Computed values

monoclinic Na2S5 (C2/m, no. 12) by r2SCAN => mean first-shell distance at the S site 2.723 Å
monoclinic Au2AsPS8 (C2, no. 5) by r2SCAN => mean first-shell distance at the S site 2.132 Å
Sc2S3 (P21/m) by r2SCAN => mean first-shell distance at the S site 2.603 Å
monoclinic CsRbH2S2 (Pm, no. 6) by r2SCAN => mean first-shell distance at the S site 1.344 Å
monoclinic Nb2S5 (C2/m, no. 12) by r2SCAN => mean first-shell distance at the S site 2.318 Å